First-principles data

crystal, symmetry, system, functional, remark, result
the reaction N2H4* → NH2NH* + H* on Rh(211), -, -, rev-vdW-DF2, -, "d(N–H) at the transition state for the bond being cleaved 1.61 angstrom; transition-state imaginary-mode wavenumber with immobile slab atoms, sign dropped 842 cm⁻¹; q_Bader(ads) at the TS -0.03 e; ΔZPE‡ (forward) -0.25 eV"
"Ca–Ge pair (neutral atoms, isolated)", -, minimum-energy electronic state among those found, scalar-relativistic r2SCAN, -, highest occupied molecular orbital energy at a separation of 0.5 Å -3.15 eV; highest occupied molecular orbital energy at a separation of 0.6 Å -3.46 eV; highest occupied molecular orbital energy at a separation of 0.7 Å -3.48 eV; highest occupied molecular orbital energy at a separation of 0.8 Å -3.03 eV; highest occupied molecular orbital energy at a separation of 0.9 Å -3.21 eV; highest occupied molecular orbital energy at a separation of 1 Å -3.76 eV
gas-phase dissociative ionization e⁻ + HfCpBr3 → HfBr3⁺ + Cp + 2 e⁻, -, -, B2GP-PLYP-D3(BJ)//ωB97X-D3(BJ), not checked against measurements, thermochemical threshold E_th(0 K) 12.26 eV
gas-phase reaction Hf(CH3O)3Cp + cyclo[OSiH2OSiH2] → Hf(OSiH2OSiH2OCH3)(CH3O)2Cp, -, second reactant: a molecular model of a siloxane ring of two Si; surface modeled: silica, ωB97X-D3(BJ), -, change in entropy from reactants to products at 298 K and 1 bar -181.4 J/(mol K); zero-point energy correction to the reaction enthalpy 8.5 kJ mol⁻¹
amorphous HfO2 on amorphous SiO2, -, O atom (bonded to 2 Si at 1.71 to 1.77 Å and 1 Hf at 2.13 Å; 1.5 Å from the defect's centre; 0.7 Å into the amorphous SiO2 from the interface) at an O vacancy (charge +2; 0.3 Å into the amorphous HfO2 from the interface) in a stack, HSE06 ΔSCF, atoms' shifts narrowly missed their lab check; one small model of the interface; includes a wider rearrangement of the stack; atoms move off their sites; includes this model's interface dipole, O 1s CLS vs. mean BE inside defect-free a-HfO₂ 3.74 eV
gas-phase reaction Ir(iPr-fmd)3 → Ir(iPr-fmd)2 + iPr-fmd, -, "iPr-fmd: N,N'-diisopropylformamidinato", ωB97M-V//PBE0-D3(BJ), not checked against measurements, enthalpy of bond dissociation at 298 K 293.0 kJ mol⁻¹; reaction Gibbs free energy at 298 K and 1 bar 217 kJ mol⁻¹; reaction Gibbs free energy at 500 K and 1 bar 164 kJ mol⁻¹; reaction Gibbs free energy at 700 K and 1 bar 112 kJ mol⁻¹
pristine copper (111) substrate, -, "C atom (in C6H15InN; bonded to 2 H, N and C) of reacted (3-dimethylaminopropyl)dimethylindium (split into C6H15InN (on Cu) and CH3 (on Cu)), coverage 1.14 × 10¹⁴ cm⁻²", r2SCAN on r2SCAN+rVV10 geometries, other products may be lower, "Bader charge on C in the ground state 0.30 e; final-state partial charge on C from Bader analysis, including the charge of the core hole -0.78 e; number of electrons gained by the adsorbate on core-hole formation from Bader analysis, which overestimates the charge transfer 0.55"
wurtzite GaN, P63mc, "Li on Ga's site next to a vacancy of N, net spin 0 μB at charge +1 and 1 μB at charge 0", DFT-r2SCAN, "one charge is never the lowest (negative U); such barriers missed their lab check, and real ones can be far lower", "classical activation energy for electron capture at charge +1, from the CC diagram 0.10 eV; Marcus barrier for electron capture in charge state +1 0.14 eV; classical hole trapping barrier from configuration-coordinate potential energy curves, defect charge 0 before capture 0.00 eV; ΔE_b for h⁺ capture (Marcus), initial charge state 0 0.00 eV"